We ran DFT (r2SCAN) on Ti3Bi4O12 (space group Pc, #7) and found that its strongest Raman line is 278 cm-1, its strongest Raman line percent of area is 5, its strongest Raman line efficiency is 260 ×10⁻⁹ per cm per sr, its total Raman efficiency is 4900 ×10⁻⁹ per cm per sr and its mean electronic permittivity is 6.24. We ran HSE06 + spin-orbit coupling on mobile holes (h⁺) in UCdSr2O6 (space group P21/c, #14) and found that its highest power factor over relaxation time (300 K) is 19 ×10¹⁰ W/(m K² s), its highest power factor over relaxation time (600 K) is 35 ×10¹⁰ W/(m K² s) and its highest power factor over relaxation time (900 K) is 40 ×10¹⁰ W/(m K² s). We ran r2SCAN + spin-orbit coupling on Al2BaSi2 (space group Cmcm, #63) (remark: The undoped crystal's own electrons and holes change the coefficient by 10 μV/K or more up to 10²¹ per cm³ at 300 K, up to 10²¹ at 600 K and up to 10²¹ at 900 K, and the second set's often at heavier doping and lower temperature too. Those values, of which some even have their sign reversed, hang on the overlap, and on giving electrons and holes the same relaxation time. r2SCAN can close a real gap) and found that its undoped conductivity over relaxation time (c, 300 K) is 60 ×10¹⁸ per Ω m s, its undoped conductivity over relaxation time (c, 600 K) is 60 ×10¹⁸ per Ω m s and its undoped conductivity over relaxation time (c, 900 K) is 61 ×10¹⁸ per Ω m s. When holes in Y2AgAuO4 (space group P-6m2) is calculated with r2SCAN + spin-orbit coupling, the Seebeck coefficient at 900 K (doping 1e+18 per cm³) is 786 μV/K, the Seebeck coefficient at 900 K (doping 1e+19 per cm³) is 588 μV/K, the Seebeck coefficient at 900 K (doping 1e+20 per cm³) is 389 μV/K and the Seebeck coefficient at 900 K (doping 1e+21 per cm³) is 185 μV/K. We ran r2SCAN+U on RuFeSrO6 (space group P312, #149) (at 600 K) and found that its median speed (heat carriers along the worst direction) is 1.7 km/s and its median lifetime (heat carriers along the worst direction) is 4.9 ps. When GaAuO2 (space group R-3m, #166) is calculated with DFT (r2SCAN), the nearest neighbours (Ga–O) is 2.00 Å and the nearest neighbours (Au–O) is 2.09 Å. We ran DFT (r2SCAN) on Al3Ni2Y (space group P6/mmm, #191) and found that its mean phonon frequency (Y) is 138 cm-1, its mean phonon frequency (Ni) is 178 cm-1 and its mean phonon frequency (Al) is 283 cm-1. When Ag3CsS2 (space group C2/m, #12) is calculated with DFT (r2SCAN), the electronic permittivity is 6.33, the ionic permittivity is 6.88, the refractive index is 2.52, the birefringence is 0.367, the reflectance below the gap is 0.186 and the electronic polarisability is 22.4 Å³ per formula unit. When Pd3In7 (space group Im-3m) (at 300 K) is calculated with DFT (r2SCAN), the median free path (heat carriers) is 43 nm, the median speed (heat carriers) is 1.9 km/s and the median lifetime (heat carriers) is 21 ps. We ran DFT (r2SCAN) on Bi7Ta3O18 (space group C2/m) and found that its energy above hull is 4 meV/atom, its cohesive energy is 5.27 eV/atom, its density is 9.33 g/cm³ and its formation energy with spin-orbit coupling is -1.902 eV/atom. In the lab, Bi7Ta3O18 (phase not stated) shows a density of 9.395 g/cm³ (from XRD lattice parameters). When Mg7Ba6H26 (space group Immm, #71) is calculated with DFT (r2SCAN), the vibrational free energy (50 K) is 120 meV/atom, the vibrational free energy (100 K) is 118 meV/atom, the vibrational free energy (200 K) is 111 meV/atom, the vibrational free energy (298 K) is 99 meV/atom, the vibrational free energy (600 K) is 36 meV/atom and the vibrational free energy (1000 K) is -94 meV/atom. We ran HSE06 + spin-orbit coupling on electrons in the conduction band of Hf3GeO8 (space group P-43m, #215) and found that its Seebeck coefficient at 900 K (doping 1e+18 per cm³) is -754 μV/K, its Seebeck coefficient at 900 K (doping 1e+19 per cm³) is -556 μV/K, its Seebeck coefficient at 900 K (doping 1e+20 per cm³) is -359 μV/K and its Seebeck coefficient at 900 K (doping 1e+21 per cm³) is -172 μV/K.